Calculated properties

Crystal & Space group & System & Theory & Remark & Total spin population on the Hf atoms [electrons] & Total spin population on the O atoms [electrons] \\
\hline
o-HfO$_{2}$ & #29 & O self-interstitial ($\mathrm{O_{i}}$), charge state -1, total spin 1/2, approximate point group C1 & r2SCAN on HSE06 geometries & this charge is never the stable one; the electron may be partly the host's own & -0.01 & 1.01 \\